Calculated properties

According to PET-OMat-S (machine-learned potential), M-NbGdO₄ (under uniaxial strain of +1% in the [010] direction) has a strain energy of 0.676 meV/atom and a σ (uniaxial, tension positive) of 1.561 GPa.
At the SevenNet-0 (machine-learned potential) level, monoclinic NbFeSr₂O₆ (C2/m, #12) (uniaxially strained by +2.4% along [010], zero transverse strain) (remark: not the ground state) shows a strain energy of 5.135 meV/atom and a σ (uniaxial, tension positive) of 5.247 GPa.
According to GFN1-xTB (tight binding), orthorhombic TaTi₃C₃ (Cmcm, #63) ((010) plane strained biaxially by +1.6%, remaining dimensions unchanged) has a strain energy of 9.232 meV/atom and an average of the two in-plane principal stresses (tension taken as positive) of 8.385 GPa.
According to r²SCAN, tetragonal Sn₂AuPt₉ (P4/mmm, #123) ((001) plane strained biaxially by +3%) (remark: doubtful) has a strain energy of 13.76 meV/atom.
According to CHGNet 0.3.0 (machine-learned potential), orthorhombic ordered MgTe₀.₂Se₀.₈ (Immm, #71) ((100) plane strained biaxially by +2%) has a strain energy of 4.794 meV/atom and an average of the two in-plane principal stresses (tension taken as positive) of 1.726 GPa.
At the PBEsol level, LiCaLuF6 (P3) (-0.8% uniaxial strain along [1-100]) shows a strain energy of 0.308 meV/atom and a σ (uniaxial, tension positive) of -0.736 GPa.
At the r²SCAN level, Ba2AlNbO6 (Fm-3m) (+1% biaxial strain in the (111) plane) shows a strain energy of 2.838 meV/atom and an average of the two in-plane principal stresses (tension taken as positive) of 3.898 GPa.
According to r²SCAN, orthorhombic Ni₃Pd₂GeSi₃ (Amm2, #38) (applied [010]–[100] shear of +1.2%) has a strain energy of 0.356 meV/atom and a shear stress of 0.707 GPa.
At the rev-vdW-DF2 level, rhombohedral Ge₂S₃H₂ (R3̄, #148) ((0001) plane strained biaxially by -0.75%) shows a strain energy of 0.242 meV/atom and an average of the two in-plane principal stresses (tension taken as positive) of -0.150 GPa.
At the r²SCAN level, Cd2Pb3Sn3S8 (Pmm2) (+0.5% uniaxial strain along [100]) shows a strain energy of 0.106 meV/atom and a σ (uniaxial, tension positive) of 0.317 GPa.
According to PBEsol, rhombohedral Al₂Sc₃Y₃N₈ (R3m, #160) (uniaxially strained by +1.5% along [11̄00], zero transverse strain) has a strain energy of 2.870 meV/atom and a σ (uniaxial, tension positive) of 5.202 GPa.
At the r²SCAN level, α-GaAgO₂ ((0001) plane strained biaxially by +0.75%) shows a strain energy of 1.215 meV/atom and an average of the two in-plane principal stresses (tension taken as positive) of 2.391 GPa.
At the MACE-MPA-0 (machine-learned potential) level, KLiNb2S6 (R3) (+3% biaxial strain in the (10-10) plane, other dimensions held) shows a strain energy of 6.522 meV/atom and an average of the two in-plane principal stresses (tension taken as positive) of 1.215 GPa.
At the PBEsol level, trigonal ordered In₀.₂₅Ga₀.₇₅Sb₀.₅As₀.₅ (P3m1, #156) (under uniaxial strain of +2.4% in the [11̄00] direction) shows a strain energy of 3.681 meV/atom and a σ (uniaxial, tension positive) of 1.811 GPa.
At the PET-MAD-S 1.6 (machine-learned potential) level, tetragonal Al₂CuTi₂ (I4mm, #107) ((001) plane strained biaxially by -2%) shows a strain energy of 5.651 meV/atom and an average of the two in-plane principal stresses (tension taken as positive) of -3.228 GPa.
At the r²SCAN level, triclinic SnInCuTeSe₃ (P1, #1) (under uniaxial strain of -2.4% in the [010] direction) shows a strain energy of 1.436 meV/atom and a σ (uniaxial, tension positive) of -0.624 GPa.